According to PBEsol ΔSCF on r2SCAN+rVV10 geometries, a P atom (bonded to 3 H, and to Cu of the surface) of intact adsorbed PH3 on pristine copper (100) substrate (adsorption density 0.99 nm⁻²) (remark: its lab check passed, but had no case like this) has a P 2p3/2 core-level binding energy relative to E_F (calibrated against one experimental peak) of 130.98 eV. At the PBEsol ΔSCF on HSE06 geometries level, an added P atom (bonded to 3 Si at 2.22 to 2.28 Å; 3.9 Å into the Si from the interface) at P on Si's site with added H (charge 0; 3.2 Å into the Si from the interface) in a stack of SiO2 on Si(001) (remark: atoms' shifts narrowly missed their lab check; one small model of the interface) shows a P 2p3/2 peak position in binding energy (zero at the Si VBM, one-point experimental calibration) of 128.70 eV.